Calculated properties

formula & symmetry & system & functional & remark & result \\
\hline
amorphous Mo36Si18N46 & - & - & DFT (r2SCAN) & not checked against measurements; a learned potential made the glass & density 6.60 g/cm³; rough bulk modulus 210 GPa \\
monoclinic (P21/c) Hf0.5Zr0.5O2 with Ga on 6.25% of the cation sites and P on 6.25% of the cation sites & - & stress-free, one quasi-random Hf14Zr14Ga2P2O64 cell & r2SCAN+rVV10 & - & ρ 7.495 g/cc; effective polar phonon wavenumber 323 cm-1 \\
tetragonal CuAl₂ & I4/mcm, No. 140 & S randomly substituted for Al, 2.9 per 100 lattice sites, or 4% of the Al sites & DFT-PBEsol & many defects may have changed form on relaxing & mass density 4.50 g/cc; volume change relative to the perfect crystal with the same number of lattice sites (uncertainty at least 0.5 percentage points) 0.1 % \\
Hf₀.₅Zr₀.₅O₂:(Ca,Ta) in the polar Pca2₁ phase, on 3.12% and 6.25% of cation sites respectively & - & stress-free, one quasi-random Zr15Hf14Ta2CaO64 cell & r2SCAN+rVV10 & - & ρ 8.201 g/cc; effective polar phonon wavenumber 307 cm-1 \\
polar orthorhombic (Pca21) Hf0.5Zr0.5O2 with La on 6.25% of the cation sites and H on 3.12% of the anion sites & - & stress-free, one quasi-random Hf15Zr15La2O62H2 cell & r2SCAN+rVV10 & - & ρ 8.093 g/cc; effective polar phonon wavenumber 309 cm-1 \\
cubic RuAl & Pm3̄m, No. 221 & Si randomly substituted for Al, 6.1 per 100 lattice sites, or 12% of the Al sites & DFT-PBEsol & - & mass density 8.14 g/cc; volume change relative to the perfect crystal with the same number of lattice sites (uncertainty at least 0.5 percentage points) -0.9 % \\
wurtzite Zn₀.₆₇Mg₀.₃₃O doped with Sc (12.5% of cation sites), charge-compensated by cation vacancies (6.25% of cation sites) & - & stress-free, one quasi-random Zn23Mg16Sc6O48 cell & r2SCAN+rVV10 & - & ρ 4.281 g/cc; effective polar optical phonon frequency in the plane normal to c 432 cm-1; effective polar-mode frequency along the c-axis 295 cm-1 \\